crystal	symmetry	system	functional	remark	result
VS3	P21/m	(001) surface, ending in 2 S over V	r2SCAN+rVV10	-	displacement of surface sulfur atoms away from the middle of the slab 0.00 Å
gallium aluminum nitride GaAl2N3	Cm	(1 1 1) slab, outermost layer Al3N3, subsurface Ga2AlN3, from the bulk band edges	r2SCAN	-	VBM depth below vacuum 6.10 eV
manganese chromium selenide MnCr2Se4	C2/m	(2 0 -1) slab, outermost layer Se, subsurface Cr, Se and Mn and, on the other side, outermost layer Se, subsurface Cr	r2SCAN	-	average surface formation energy 0.41 J m-2; mean direction-averaged surface stress (tensile positive) 0.7 N/m
antifluorite Mg2Ge	Fm-3m	(331) surface, ending in Mg over Ge, from the bulk band edges	HSE06	-	VBM depth below vacuum 3.86 eV
BaAgTeF	P4/nmm	N_{Te}	HSE06	-	E(+/0) - E_VBM 0.06 eV; E_CBM - E(+/0) 2.46 eV; E(0/-) - E_VBM 0.90 eV; E_CBM - E(0/-) 1.62 eV
AgZnPS4(1 1 0) slab	Pna2_1	outermost layer S, subsurface AgS	r2SCAN	-	E_surf 0.36 J m-2
D019 WCo3	-	chromium dissolved at low concentration	r2SCAN	it replaces W	enthalpy of solution at saturation 0.69 eV; solute misfit volume -2.0 Å³ per solute atom; μ_solute 2.0 μB
ScSb3Te6	R-3m	N on Te's site, site 9e at 0.5 0 0	r2SCAN+rVV10 with HSE06 band edges	-	E(0/-) - E_VBM 0.00 eV; E_CBM - E(0/-) 0.98 eV
NdHO(1 0 0) slab	P4/nmm	outermost layer Nd2H2O2, subsurface HO, from the bulk band edges	r2SCAN	4f levels left out	CBM depth below vacuum 1.74 eV
CaSiN2	Pbca	Li_{Ca}, 8c site (0.24, 0.51, 0.57), most favorable growth conditions for this defect	r2SCAN with HSE06 band edges	further charges may be stable	energy of formation for net charge 0 with the electron chemical potential at the VBM 1.60 eV; energy of formation for net charge -1 with the electron chemical potential at the VBM 2.15 eV
Cd3SiO5(1 0 0) slab	P4/nmm	outermost layer half a layer of Cd, subsurface O	r2SCAN	-	isotropic surface stress f (tensile positive) -0.1 N/m
monoclinic ScOF	P21/c	(100) surface, ending in F over Sc	r2SCAN	-	E_surf 0.87 J m-2
CdGa4Sb4S(11-20) slab	R3m	outermost layer CdGa4Sb4S, subsurface CdGa4Sb4S, from the bulk band edges	r2SCAN+rVV10	-	VBM depth below vacuum 4.68 eV
SnC2O4(1 0 -1) slab	C2/c	outermost layer O, subsurface O and C, from the bulk band edges	r2SCAN+rVV10	-	CBM depth below vacuum 4.27 eV
ε-Ag3Sn	Pmmn	zinc dissolved at low concentration	r2SCAN	it replaces Sn	enthalpy of solution at saturation 0.15 eV; solute misfit volume -9.2 Å³ per solute atom
MgSiP2	Pna21	(010) surface, ending in P over MgSi, from the bulk band edges	r2SCAN	-	VBM depth below vacuum 5.67 eV